Task: estimate the rev-vdW-DF2//r2SCAN+rVV10 result for the reaction O-H* + HfCp2Me2 → O-Hf(C5H5)Me2* + CpH (HfCp2Me2 = bis(cyclopentadienyl)dimethylhafnium) at a full inhibitor layer of bis(dimethylamino)dimethylsilane (bound by SiMe2(NMe2)2 + H* → SiC4H12N* + C2H7N; 1.7 per nm²), less one molecule per cell, on amorphous HfO2 with 6.7 OH per nm² (1.19 nm² cell) (remark: not checked against measurements; from a constrained structure, not a true saddle; one patch of a glass that a learned potential made).
Answer: transition-state energy relative to the separated reactants 0.87 eV, reaction barrier from the adsorbed state 1.87 eV and ΔE$_{TS}$, inhibited minus uninhibited surface, each at its best site 0.64 eV

Q: What does r2SCAN+rVV10 give for the reaction O-H* + Ru(EtCp)(dmpd) → O-Ru(dmpd)* + EtCpH (Ru(EtCp)(dmpd) = (2,4-dimethylpentadienyl)(ethylcyclopentadienyl)ruthenium) on Cu2O(100) with 5.6 bridging OH per nm² (a model of copper's native oxide) (1.43 nm² cell) (remark: this method missed its lab check on barriers; a higher saddle may lie on the way)?
A: The transition-state energy relative to the separated reactants is 0.64 eV.

Task: estimate the r2SCAN+rVV10 result for the reaction O-[C2H6ClSi]* + Ru(EtCp)2 → O-Ru(EtCp)* + [C2H6ClSi]EtCp (Ru(EtCp)2 = bis(ethylcyclopentadienyl)ruthenium) at a full inhibitor layer of dichlorodimethylsilane (bound by SiMe2Cl2 + H* → SiC2H6Cl* + HCl; 2.8 per nm²), less one molecule per cell, on amorphous SiO2 with 4.1 OH per nm² (1.45 nm² cell) (remark: not checked against measurements; from a constrained structure, not a true saddle; one patch of a glass that a learned potential made; the slab has a lower form).
Answer: transition-state energy relative to the separated reactants 2.06 eV and reaction barrier from the adsorbed state 2.90 eV

Task: estimate the r2SCAN+rVV10 result for the reaction Mo(NMe2)4 → C8H23MoN4* + H* (by C-H scission; Mo(NMe2)4 = tetrakis(dimethylamido)molybdenum) at a full inhibitor layer of butanethiol (bound by BuSH → C4H9S* + ½ H2; 5.9 per nm²), less one molecule per cell, on bare Mo(110) (1.54 nm² cell) (remark: not checked against measurements; a higher saddle may lie on the way; an unconfirmed saddle).
Answer: transition-state energy relative to the separated reactants 2.74 eV and ΔE$_{TS}$, inhibited minus uninhibited surface, each at its best site 6.68 eV

Task: estimate the rev-vdW-DF2//r2SCAN+rVV10 result for the reaction Mo(C6H6)2 → C12H11Mo* + H* (by C-H scission) on amorphous WO$_3$ with an OH density of 4.1 nm⁻², as a model of native W oxide (in-plane cell area 1.46 nm²) (remark: r2SCAN+rVV10 missed its lab check on barriers; a higher saddle may lie on the way; a lower path may exist; a structure isn't fully relaxed; one patch of a glass that a learned potential made; the path was followed in a higher electronic state).
Answer: transition-state energy relative to the separated reactants 0.35 eV

Q: What does r2SCAN+rVV10 give for the reaction [C2H3O2]H* + Hf(NMe2)4 → [C2H3O2]Hf(NMe2)3* + HNMe2 (Hf(NMe2)4 = tetrakis(dimethylamido)hafnium) at a full inhibitor layer of acetic acid (bound by AcOH + OH* → C2H3O2* + H2O; 3.9 per nm²), less one molecule per cell, on amorphous Ta2O5 with 4.7 OH per nm² (1.27 nm² cell) (remark: not checked against measurements; one patch of a glass that a learned potential made; the slab has a lower form)?
A: The transition-state energy relative to the separated reactants is -1.26 eV, the reaction barrier from the adsorbed state is 0.27 eV, the ΔE$_{rxn}$ (separated reactants → adsorbed products) is -2.99 eV and the reaction energy to the fully separated products, referenced to the separated reactants is -2.17 eV.

Q: What does optB88-vdW//r2SCAN+rVV10 give for the reaction Ru(EtCp)2 → Ru(EtCp)* + EtCp* (Ru(EtCp)2 = bis(ethylcyclopentadienyl)ruthenium) at a full inhibitor layer of butylphosphonic acid (bound by BuPO3H2 → PC4H10O3* + ½ H2; 5.4 per nm²), less one molecule per cell, on clean (110) facet of W (in-plane cell area 1.48 nm²) (remark: not checked against measurements; from a constrained structure, not a true saddle; the inhibitors move aside, over an unknown barrier; the reference layer relaxed to a lower form)?
A: The transition-state energy relative to the separated reactants is 9.09 eV, the reaction barrier from the adsorbed state is 9.85 eV and the ΔE$_{TS}$, inhibited minus uninhibited surface, each at its best site is 11.86 eV.

Q: What does r2SCAN+rVV10 give for the reaction [C2H5S]* + MoO2Cl2 → Cl* + [C2H5S]MoO2Cl at a full inhibitor layer of ethanethiol (bound by EtSH + OH* → C2H5S* + H2O; 4.5 per nm²) on amorphous Al$_2$O$_3$ with 7.2 OH/nm² (in-plane cell area 1.11 nm²) (remark: not checked against measurements; one patch of a glass that a learned potential made; the slab has a lower form)?
A: The transition-state energy relative to the separated reactants is -0.47 eV, the reaction barrier from the adsorbed state is 0.53 eV, the ΔE$_{rxn}$ (separated reactants → adsorbed products) is -1.13 eV and the reaction energy to the fully separated products, referenced to the separated reactants is -0.24 eV.